DFT results

When the Mn-Fe compound MnFe (P-6m2, hexagonal) is calculated with MACE-MPA-0 (machine-learned potential) (remark: without LO-TO splitting), the highest-frequency Γ mode without LO–TO splitting is 182 cm^-1.
We ran PET-MAD-S 1.6+D3(BJ) (machine-learned potential) on HfNF (F-43m, cubic) (remark: without LO-TO splitting) and found that its highest-frequency Γ mode without LO–TO splitting is 568 cm^-1.
When LiGaHf2O6 (lithium gallium hafnium oxide) (P4/mmm, tetragonal) is calculated with SevenNet-0 (machine-learned potential) (remark: without LO-TO splitting), the highest-frequency Γ mode without LO–TO splitting is 758 cm^-1.
When AgCu3O2 (silver copper oxide) (R-3m, rhombohedral) is calculated with SevenNet-0 (machine-learned potential) (remark: without LO-TO splitting), the highest-frequency Γ mode without LO–TO splitting is 578 cm^-1.
When Hg2SSe (P3m1, trigonal) is calculated with Stillinger-Weber (force field) (remark: without LO-TO splitting), the highest-frequency Γ mode without LO–TO splitting is 341 cm^-1.
When CdZnO2 (P3m1) (+2% biaxial strain in the (0001) plane) is calculated with MACE-MPA-0+D3(BJ) (machine-learned potential) (remark: without LO-TO splitting), the highest-frequency Γ mode without LO–TO splitting is 510 cm^-1.
When LaAgPb5 (P4/mmm) is calculated with PET-OMAD-S (machine-learned potential) (remark: without LO-TO splitting), the highest-frequency Γ mode without LO–TO splitting is 108 cm^-1.
We ran PET-MAD-S 1.6 (machine-learned potential) on NaNbS2 (sodium niobium sulfide) (P6_3/mmc, hexagonal) (-0.75% biaxial strain in the (0001) plane) (remark: without LO-TO splitting) and found that its highest-frequency Γ mode without LO–TO splitting is 401 cm^-1.
When Mg2Cd2CaZnS6 (Cm, monoclinic) is calculated with r2SCAN (remark: without LO-TO splitting), the highest-frequency Γ mode without LO–TO splitting is 368 cm^-1.
We ran PBEsol on β-Mg3As2 (P-3m1) (+1% biaxial strain in the (10-10) plane) (remark: without LO-TO splitting) and found that its highest-frequency Γ mode without LO–TO splitting is 284 cm^-1.
We ran GFN1-xTB (tight binding) on In3Ga2AlN6 (Cm) (remark: without LO-TO splitting) and found that its highest-frequency Γ mode without LO–TO splitting is 491 cm^-1.
We ran PBEsol on MgZnTe2 (magnesium zinc telluride) (P3m1, trigonal) (remark: without LO-TO splitting) and found that its highest-frequency Γ mode without LO–TO splitting is 262 cm^-1.